DFT results

Crystal, Symmetry, Case, lab value, Method, Remark, Surface formation energy [J/m²]
Th2SiC, P63/mmc, (10-11) facet, -, r²SCAN, perhaps lowered by a distortion, 0.52
In3GaN4, Pmn21, (120) surface, -, r2SCAN+rVV10, -, 1.81
Ni-Rh-Pt compound Ni2Rh3Pt3, Im-3m, (211) facet, -, r²SCAN, -, 2.16
m-zirconium oxide, -, (-111) facet, "ZrO2 (monoclinic, P21/c): mean surface energy = 1.9 J/m² (surface enthalpy, derived from calorimetric data)", r²SCAN, -, 1.16
NaAg2Mg2Ga3S8, P-4, (101) facet, -, r²SCAN, -, 0.59
Cu2Ge3O8, C2/m, (100) facet, -, r2SCAN+U+rVV10, -, 0.86
CoPdPt, P-3m1, (0001) surface, -, r²SCAN, -, 0.98
Ir2Si (iridium silicide), Pnma, (013) facet, -, r²SCAN, -, 2.13
Ti2InN (titanium indium nitride), P63/mmc, (10-12) facet, -, r²SCAN, -, 1.77
Cs-Ba compound Cs2Ba, P63/mmc, (20-21) facet, -, r2SCAN+rVV10, perhaps lowered by a distortion, 0.16
Pt21As8 (platinum arsenide), Fm-3m, (111) facet, -, r2SCAN+rVV10, perhaps lowered by a distortion, 0.57
Cs13NaMgGe16 (cesium sodium magnesium germanide), P21/c, (210) facet, -, r²SCAN, may be polar, 0.26
SrCaI4 (strontium calcium iodide), P212121, (110) facet, -, r2SCAN+rVV10, -, 0.30
TiNbV2O9Cl, P4/n, (001) facet, -, r2SCAN+U+rVV10, -, 0.29
MgNi2O3(O2), Cmcm, (010) facet, -, r²SCAN, -, 0.42
Ho2ScHfRe6Os2, P3m1, (0001) facet, -, r²SCAN, -, 2.51